Calculations on the 12 Ga atoms in non-crystalline Ga-Zn oxide of metal composition Ga:Zn = 1:5 (quenched, defect-free, sample ID 5) with r2SCAN meta-GGA (remark: such values missed their lab check; a learned potential made the glass) yield an avg. ⁷¹Ga QCC magnitude (C_Q, all sites) of 13.7 MHz.